First-principles data

[rVV10] Cl4 Ge1 Si1 (space group Pmn21): volume per atom = 28.1 Å³/atom
[OFR2] VW (space group Pm-3m): density of electronic states g(E) within roughly 0.4 eV on either side of the Fermi level = 0.882 states/eV per atom